DFT results

According to r2SCAN+rVV10, Cs2AgSbCl6 double perovskite in Fm-3m has a bulk modulus B of 32 GPa.
At the r2SCAN meta-GGA level, the (210) surface plane of TaGe in P2_13 shows a surface energy γ of 2.1 J/m².
According to DD-RSH-CAM with spin-orbit coupling, In2GeSe in I-42d has a computed electronic band gap of 0.5 eV.
According to r2SCAN+rVV10, Al2IrO6 in P321 has a density ρ of 6.74 g/cm3 and a cohesive energy (E_coh) of 5.72 eV per atom.
According to the RPA on formation and cohesion (on r2SCAN's orbitals), Co2Ga2Ge in P-3m1 has a cohesive energy E_coh from ACFDT-RPA of 3.78 eV per atom.
According to r2SCAN meta-GGA, Ag16Cd7AuSi8O32 in P1 has a G-modulus of 16 GPa and a tensile modulus of 45 GPa.
According to r2SCAN meta-GGA, rock salt HfN in Fm-3m has an E_form of -1.9 eV per atom. Experiment gives HfN (Fm-3m) a formation enthalpy of -368.84 kJ/mol, or -1.9114 eV/atom (298 K).
According to HSE06 hybrid DFT, monoclinic double perovskite Sr2MnTeO6 has a computed minimum direct energy gap of 2.32 eV.
According to r2SCAN+rVV10, half-Heusler ThNiSn has an E_form of -0.7 eV per atom.
According to r2SCAN meta-GGA, Co7Ni5 in Pmm2 has a bulk modulus B of 218 GPa.
At the HSE06 hybrid DFT level, Ge3Te2S in P3m1 shows a computed electronic band gap of 0.7 eV.
According to r2SCAN+rVV10, Mg2ZnAs2 in P3m1 has a density ρ of 4.44 g/cm3, an energy above the convex hull of competing phases of 4 meV/atom and a cohesive energy (E_coh) of 2.89 eV per atom.
According to r2SCAN meta-GGA, the (11-20) surface plane of ScGaO3 in P6_3cm has a r²SCAN adsorption energy E_ads of molecularly adsorbed H2O of -1.03 eV.
According to r2SCAN meta-GGA, the (111) surface plane of MgPd5Sb in P4/mmm has a surface energy γ of 1.4 J/m².
At the r2SCAN meta-GGA level, Sc3AsN in Cmcm shows a net magnetic moment μ of 0.0 μ_B/atom.
According to HSE06 hybrid DFT, NaLa(CO3)2 in Pmc21 has a computed electronic band gap of 5.7 eV.